Calculated properties

At the r2SCAN+rVV10 level, Ag₃IrCl₈ in C222 shows a N(E<sub>F</sub>) with SOC of 0.42 per eV per atom. According to r2SCAN, the Li-Au-In-Al compound Li<sub>4</sub>Au<sub>2</sub>InAl in P-4m2, #115 has a N(E<sub>F</sub>) with SOC of 0.29 per eV per atom. At the r2SCAN+rVV10 level, vanadium tungsten antimonide (VWSb) in I4/mmm, #139 shows a N(E<sub>F</sub>) with SOC of 0.40 per eV per atom. According to r2SCAN, the Hf-Ir-Au compound Hf<sub>2</sub>IrAu<sub>3</sub> in P4mm, #99 has a N(E<sub>F</sub>) with SOC of 0.42 per eV per atom. At the r2SCAN level, the Th-Ni-Al compound ThNiAl in P-62m, #189 shows a N(E<sub>F</sub>) with SOC of 0.37 per eV per atom. According to r2SCAN, Y2Pt4AuSi3 in P-4m2 has a N(E<sub>F</sub>) with SOC of 0.58 per eV per atom. According to r2SCAN+rVV10, the Y-Cr-Bi compound Y<sub>6</sub>CrBi<sub>2</sub> in P-62m, #189 has a N(E<sub>F</sub>) with SOC of 0.51 per eV per atom. At the r2SCAN level, the Sr-Pd-Au compound SrPd<sub>3</sub>Au<sub>2</sub> in P6/mmm, #191 shows a N(E<sub>F</sub>) with SOC of 0.50 per eV per atom.